First-principles data

aqueous [Y(NH2OH)(H2O)7]³⁺, square antiprismatic, singlet, ligand bound by 1 O on N, protonated at amine N; ligand, in any protonation state: hydroxylamine / B3LYP-D4/C-PCM with 12 explicit outer waters / mean bond length from Y to the ligand's O on N 2.429 Å / mean Y–O(water) bond distance 2.414 angstrom / count of donated hydrogen bonds to outer-sphere water 14 / total number of HBs accepted from the outer solvating waters 4
hydroxylated monoclinic HfO2(-111) surface (2.3 terminal OH/nm², 2.3 bridging OH/nm²), Cl atom (in C3H7Cl2Si; bonded to Si; accepting an H bond from O) of reacted Si(nPr)Cl3 (split into C3H7Cl2Si (on Hf and O) and Cl (on Hf)), adsorbed at an areal density of 0.76/nm² / PBEsol ΔSCF on r2SCAN+rVV10 geometries (remark: not checked against measurements; other products may be lower) / core-level Cl 2p3/2 binding-energy shift (relative to Cl bonded to Si in gaseous Si(nPr)Cl3) -1.06 eV
the aqueous cleavage of the Si-O bond of Si(OSiH3)(OH)2-OSiH3 (a cluster model of SiO2) by water (helped by HF), 3 further explicit waters, etchant at 1 mol/L, associative path / ωB97M-V/C-PCM//B3LYP-D4 (remark: this method missed its lab check; in ωB97M-V/SMD it lies below a neighboring minimum, so is no barrier from that side) / ΔG(TS3, Si–O cleavage) vs. separated reactants at 25 °C 86.8 kJ/mol
Cl1 H1 Lu1 (R-3m, no. 166), r2SCAN-relaxed structure / LAK + Boltzmann transport with a constant mean free path (remark: the same calculation in r2SCAN missed its lab check; without dispersion, so weakly bound layers or chains may lie too far apart; a component's sign depends on the scattering that is assumed; so anisotropic that a polycrystal's value can lie far from the mean) / ordinary Hall coefficient R0 at 295 K in a weak field parallel to a (negative for electron-like carriers) -93.3 ×10⁻¹⁰ m³/C / 295 K low-field ordinary Hall coefficient (B along c, electrons negative, holes positive) -27.3 ×10⁻¹⁰ m³/C / directionally averaged low-field Hall coefficient R0 at T = 295 K -71.3 ×10⁻¹⁰ m³/C
rhodium (Rh) (Fm-3m, no. 225), substitutional Ti on the Rh site at the 1/2⟨110⟩ edge dislocation, 1/2⟨110⟩(111) slip system, dislocation line along ⟨112⟩, one defect every 9.3 Å along the dislocation / PBEsol (remark: the same calculation in r2SCAN missed its lab check in other metals) / dislocation binding energy Eb (Eb > 0 means attraction) 0.31 eV
La-doped wurtzite GaN with La on 33.3% of cation sites, film orientation (0001), -3% biaxial strain, Ga32La16N48 simulation cell, one quasi-random structure / LDA (remark: not checked against measurements; functionals disagree widely) / thickness-extensional coupling factor squared, k_t² 0.0 %
180-degree domain wall lying in (100) in ferroelectric Pca21 ZrO2, tetragonal pattern unchanged, polar layers kept in register, +2% biaxial strain in the plane normal to the polar axis / r2SCAN+rVV10 / ⟨d(Zr)⟩ in the domain interior 2.181 angstrom / mean Zr bond length at the domain wall 2.180 angstrom / Zr mean bond length (moving domain wall, transition state) 2.196 angstrom
interstitial H near the interface of SiO2 on Si(001) under 1.5% biaxial tension, 5.5 Å into the amorphous SiO2 from interface 1, bonded to 1 O at charge +1, bonded to 1 Si at charge -1 / TASK (remark: one site in one model; the same calculation in HSE06 missed its lab check) / effective Hubbard correlation energy U of the defect at charge 0 -1.27 eV
La10 O3 Si8 (P6/mmm, no. 191), r2SCAN-relaxed structure / r2SCAN + Boltzmann transport with a constant mean free path (remark: this method missed its lab check; the bands' parts of the mean Hall coefficient nearly cancel, so unequal scattering could change even its sign) / apparent carrier concentration from the magnitude of the mean Hall coefficient at 295 K 1.40 ×10²² cm⁻³ / 295 K Hall mobility per nm of MFP 1.22 cm² V⁻¹ s⁻¹
CH4(ads) on the mixed Mo–Si termination of tetragonal MoSi2(110) / r2SCAN+rVV10//rev-vdW-DF2 (remark: the same calculation in rev-vdW-DF2 missed its lab check) / adsorbate binding energy (negative = attractive) -0.28 eV
amorphous oxide with a metal composition of In:Ga:Zn = 1:1:2, In atom (neighbours O at 2.09, 2.14, 2.14, 2.14, 2.27 and 2.59 Å; nearest metal In at 3.03 Å; 3.8 Å from the defect) at an O vacancy (charge +1; the missing O was bonded to 1 In, 1 Ga and 2 Zn; nearest metals Zn at 1.8 Å, Zn at 2.1 Å, In at 2.1 Å, Ga at 2.4 Å and Zn at 3.5 Å) / HSE06 on r2SCAN geometries (remark: not checked against measurements; a learned potential made the glass; it may ionize in a larger cell; this method's Ga and In couplings were 30 to 70% too small in two measured radicals; the isotropic part lacks core polarization; this form is never the stable one in HSE06) / ¹¹⁵In hyperfine tensor average (Axx + Ayy + Azz)/3 89.0 MHz / principal ¹¹⁵In hyperfine coupling constant of least magnitude 88.0 MHz / ¹¹⁵In hyperfine coupling tensor principal component (intermediate in magnitude) 89.0 MHz / principal ¹¹⁵In hyperfine coupling constant of greatest magnitude 91.0 MHz
hydroxylated α-Al2O3(0001), with 15.3 bridging OH per nm², band of the skeletal bend at C bonded to three C (2 modes per cell) at the reacting site after the step O-H* + Hf(MeCp)2Me(OMe) → O-Hf(MeCp)2(OMe)* + CH4, 1.4 nm² cell / PBEsol (remark: such values missed their lab check in r2SCAN+rVV10; the product may have lower forms) / intensity-weighted mean harmonic frequency 638 cm^-1